DFT results

r²SCAN+D3(BJ) predicts that TiSn$_3$Se$_8$ (space group C2/m) (+1% biaxial strain in the (100) plane) has a maximum distance from Sn to its first-shell neighbors of 2.750 Å and a (100) out-of-plane strain of -1.119 %. MACE-MPA-0+D3(BJ) (machine-learned potential) predicts that ordered Hf$_{0.6}$Zr$_{0.4}$S$_2$ (space group P-3m1) has a bulk modulus of 46 GPa. DFT (PBEsol) predicts that CaBaC₂O₆ (space group R-3m, rhombohedral) has a θ$_D$ from the mean sound velocity of 335.8 K. DFT (PBEsol) gives tetragonal LaOF (space group P4/nmm) a lowest zone-center optical phonon frequency (negative if imaginary) of -47.43 1/cm, an average ε$_∞$ of 3.731, a long-wavelength index of refraction (isotropic average) of 1.932 and an extraordinary minus ordinary refractive index of -0.097. PW91 gives NbRuRhCo (space group Pmmm) (+1.5% biaxial strain in the (001) plane) a mean density of states in a window of roughly ±0.2 eV centred on E$_F$ of 0.917 states/eV per atom and a mean magnitude of the group velocity on the Fermi surface of 3.945 10⁵ m/s. DFT (PBEsol) gives W$_3$TiSi$_5$ (space group Cm) a mean density of states in a window of roughly ±0.2 eV centred on E$_F$ of 0.235 states/eV per atom. DFT (PBEsol) predicts that ThPtPb (space group P-62m) has a cell volume per atom of 23.9 Å3/atom. HSE06@PBE predicts that ordered Mg$_{0.5}$Zn$_{0.5}$Te (space group P-4m2) (+1.6% biaxial strain in the (110) plane) has a computed lowest direct band-gap energy E$_{dir}$ of 2.135 eV. DFT (r2SCAN) gives LaPbAlTiO$_6$ (space group F-43m) a cell volume per atom of 11.5 Å3/atom. PET-OMat-S (machine-learned potential) gives CuBiOTe (space group P4/nmm) (-1% biaxial strain in the (100) plane) a cell volume per atom of 19.7 Å3/atom. DFT (PBEsol) gives RhCu$_2$ (space group I4/mmm) (remark: doubtful) a magnetic moment of 0.00 μ_B/atom. LDA (VWN) gives Mn$_3$Pt (space group Pm-3m) (remark: not the ground state) a magnetic moment of 0.30 μ_B/atom. DFT (PBEsol) gives an atomically thin sheet of MgO an electron affinity χ of 1.95 eV. DFT (r2SCAN) predicts that ZrTi$_2$VO$_8$ (space group Cm) has a magnetic moment of 0.08 μ_B/atom. DFT (PBEsol) gives In$_3$AsSb$_2$ (space group Imm2) (+1.5% biaxial strain in the (001) plane) a cell volume per atom of 32.8 Å3/atom. DFT (PBEsol) predicts that GaBP$_2$ (space group P-4m2) (-2% biaxial strain in the (001) plane) has a (001) out-of-plane strain of 1.290 %.